Calculated properties

crystal  space group  system  theory  result
TiSi2  Fddd  F trapped at a vacancy of Ti, F next to 1 Si and 1 Ti  r2SCAN  closest F-Si contact 1.76 angstrom; closest F-Ti contact 2.27 angstrom; off-center displacement of F from the vacancy at the nearest ideal Ti site 1.38 angstrom
Ni2Si  Pnma  F trapped at a vacancy of Ni, the lowest of the inequivalent Ni sites, F next to 1 Si  r2SCAN  closest F-Si contact 1.70 angstrom; off-center displacement of F from the vacancy at the nearest ideal Ni site 0.68 angstrom
Mo3Si  Pm-3n  interstitial F, most stable site, F next to 1 Si and 3 Mo  r2SCAN  closest F-Si contact 1.76 angstrom; closest F-Mo contact 2.10 angstrom; distance between the F atom and the closest Si site of the perfect lattice 1.34 angstrom